DFT results

scalar-relativistic r²SCAN gives a two-atom system of uncharged Tc and Re in free space (lowest electronic state found, spin-unrestricted) an expectation value of S² at a separation of 1.4 Å of 2.01, an expectation value of S² at a separation of 1.5 Å of 2.02, an expectation value of S² at a separation of 1.6 Å of 2.02, an expectation value of S² at a separation of 1.8 Å of 2.02 and an expectation value of S² at a separation of 2 Å of 2.79.

RPBE on r²SCAN geometries gives Ga_Hf in a-Hf41Si11N48 (mean over sites) (remark: not checked against measurements; a learned potential made the glass) an E_sub (vs. bulk Ga and bulk Hf) of 2.83 eV.

r2SCAN gives an isolated 1.88 nm thick (101) slab of Al3 Os2 (I4/mmm) (31 atomic layers, both faces Al-terminated and cut 0.59 Å above the next Al layer, 300 K, current along [010], by projection on atomic spheres) (remark: magnetic here, unlike the bulk, perhaps spuriously; functionals differ widely on its moments) a proportion of the total ballistic conductance G_bal in atomic plane 1 from the top (a plane of aluminum) of 0.6 %, a proportion of the total ballistic conductance G_bal in atomic plane 2 from the top (a plane of aluminum) of 1.3 %, a proportion of the total ballistic conductance G_bal in atomic plane 3 from the top (a plane of osmium) of 9.3 %, a proportion of the total ballistic conductance G_bal in atomic plane 4 from the top (a plane of osmium) of 5.5 %, a proportion of the total ballistic conductance G_bal in atomic plane 5 from the top (a plane of aluminum) of 0.7 % and a proportion of the total ballistic conductance G_bal in atomic plane 6 from the top (a plane of aluminum) of 0.3 %.

HSE06 + one-dimensional multiphonon theory predicts that H in an interstitial position adjacent to a vacant N site in β-silicon nitride (on the N site with 3 Si neighbours at a mean 1.74 Å, net spin 0 μB at charge 0 and 1 μB at charge -1, in a metastable form at charge 0) (remark: one charge is never the lowest (negative U); one vibration describes it poorly; from an extrapolated curve; depends on where the coupling is taken; such values missed their lab check badly, and real capture can be far faster) has an electron capture cross-section σn at 300 K via direct multiphonon emission, defect charge q = 0 before capture of 1.4e-15 cm², an electron capture cross-section σn at 150 K via direct multiphonon emission, defect charge q = 0 before capture of 1.6e-15 cm², an electron capture cross-section σn at 450 K via direct multiphonon emission, defect charge q = 0 before capture of 1.3e-15 cm², a Cn (300 K, direct multiphonon capture, defect charge q = 0 before capture) of 1.9e-08 cm³/s and a thermal activation energy of σn near 300 K, electron capture at q = 0 of 0.00 eV.

PBEsol gives Zn-substituted wurtzite BeO (50% cation-site substitution) (stress-free, one quasi-random Be24Zn24O48 cell, lowest unconstrained path found for polarization reversal in 48 formula units) (remark: not checked against measurements) an energy barrier to polarisation reversal, ΔEb of 52.9 meV per formula unit.

r2SCAN gives interstitial K in MgZn3Se4 (P-43m) (an ordered alloy) (remark: this charge state isn't settled) a distance between K and its nearest neighbor Zn in the -1 charge state of 2.91 angstrom.

r2SCAN gives a Zn atom (with a share of the trapped electrons; neighbours O at 1.97, 1.98 and 2.09 Å; nearest metal Zn at 2.59 Å; 1.48 Å from the defect) at an O vacancy with one H 2.3 Å away (charge -1; as H on metal; the missing O was bonded to 1 In and 4 Zn; the metals nearest to the vacant site are Zn at 1.5 Å, Zn at 1.7 Å, Zn at 2.0 Å, Zn at 2.4 Å and In at 2.4 Å) in amorphous In-Zn-O with In:Zn = 1:5 (remark: not checked against measurements; a learned potential made the glass; it may ionize in a larger cell; metals trap two of the electrons, and in HSE06 such forms are almost never as stable as charge +1; without the cell's charged background, about 0.2 eV higher per unit of positive charge; with the core hole its sign may differ) a ΔEB(Zn 1s, initial state) with respect to the pristine-film Zn average of 1.02 eV and a Zn 1s binding energy shift in the initial-state approximation, relative to the same atom without the defect of 0.76 eV.

r²SCAN with HSE06 band edges predicts that a Re substitutional on Y in Al3 N4 Y1 (Cm) (an ordered alloy) (remark: a charge may not be stable) has a minimum stable charge q_min of -2 e.

r²SCAN+rVV10 predicts that the band of the O-H stretch of OH bonded to two Al (2 modes per cell) at the reacting site after the step O-SiMe3* + ZnEt2 → O-ZnEt* + SiMe3Et (earlier: SiMe3(NMe2) binds at O-H and loses NMe2 as HNMe2) on OH-terminated α-Al2O3(0001) with 15.3 bridging OH nm⁻² (1.4 nm² cell) (remark: the product may have lower forms) has an average length of the stretching bonds of 0.957 angstrom and a k∥ (Cartesian, interatomic, along the bond) of 51.2 eV/Å².

harmonic transition-state theory on r²SCAN+rVV10//rev-vdW-DF2 gives loss of CH3 from adsorbed Al(CH3)2Cl, giving Al(CH3)Cl* and CH3*, on Al-terminated RuAl(100) already carrying 1.9 PF3 per nm² (1.07 nm² cell) (remark: the same calculation in rev-vdW-DF2 missed its lab check on clean surfaces' barriers; the surface itself rearranges; may be too fast, as any rise to the separated fragments isn't counted) a log10 of the reactive uptake coefficient at 300 °C, excluding site blocking by the layer of 0.0.

PBEsol on HSE06 geometries gives P on Si's site next to vanadium (V, which isn't a vacancy) on Si's site in 4H-SiC (P63mc) (4H polytype, charge 0, spin 1, on the quasi-cubic site of Si and the quasi-cubic site of Si, about C1 symmetry, nucleus: Si with 4 C at 1.84 to 1.90 Å, 3.09 Å from the atom with the most spin) an atomic spin population (Voronoi partitioning) of 0.013 electrons.

DD-r²SCAN gives Ca on Ga's site next to Sn on Ga's site in wurtzite GaN (P63mc) (in its lowest form at each charge) (remark: not checked against measurements) a defect relaxation volume in charge state +1 at EF = E_VBM of 17.5 Å3, a relaxation volume (charge state +1, electron reservoir at the CBM) of 23.5 Å3, a gradient of formation energy against tensile biaxial strain, (001) plane, charge +1, p-type limit (EF at VBM) of -430 meV/%, a strain derivative of the defect formation energy for uniaxial stress along [100] (tensile strain positive), charge state +1, EF at the VBM, minimum over defect orientations of -148 meV/% and a maximum strain derivative of the defect formation energy over orientations, uniaxial tension along [100], charge state +1, Fermi level at the VBM of -143 meV/%.

r2SCAN gives an O atom (bonded to 1 Ga and 3 Zn at 1.87 to 2.14 Å) in amorphous Ga-Zn-O with Ga:Zn = 1:1 (defect-free, quenched sample 3) (remark: such values missed their lab check; a learned potential made the glass) a C_Q (e²qQ/h) of ¹⁷O of 2.93 MHz and an EFG asymmetry parameter η of 0.86.

r²SCAN+rVV10 gives a Si atom (in H3NSi3; bonded to H and N, and to 3 Pt of the surface; one of 3 alike) of reacted trisilylamine (split into H3NSi3 (on Pt) and 6 × H (on Pt)) on uncovered (111) face of platinum (coverage 0.94 per nm²) (remark: other products may be lower) an interatomic distance between bonded Si and H atoms of 1.48 angstrom, an interatomic distance between bonded Si and N atoms of 1.80 angstrom, a shortest Si–Pt bond length to the surface of 2.30 angstrom, a distance from Si to the farthest surface Pt atom bonded to it of 2.70 angstrom and a Δz above the uppermost heavy atom of the adsorbate-free surface of 1.9 angstrom.

HSE06 predicts that a C substitutional on N adjacent to a B substitutional on Al in wurtzite aluminum nitride (P6_3mc) (charge 0, spin 1/2, about C1 symmetry, nucleus: N with 4 Al at 1.87 to 1.90 Å, 3.04 Å from the atom with the most spin) has a Np↑ − Np↓ in the atom's PAW sphere of 0.036 electrons.

rev-vdW-DF2 predicts that Hf(CH3O)(MeCp)2(CH3) adsorbed on Si-terminated HfSi(210) (axes b < c < a) has a shortest adsorbate-to-substrate Hf–Si bond distance of 2.99 angstrom, a nearest-neighbor distance from adsorbate Hf to surface Hf of 3.79 angstrom, a shortest adsorbate-to-substrate C–Hf bond distance of 2.67 angstrom, a shortest adsorbate-to-substrate H–Hf bond distance of 2.23 angstrom, a shortest adsorbate-to-substrate O–Hf bond distance of 2.11 angstrom and a largest Hf-C bond length inside the adsorbate of 2.65 angstrom.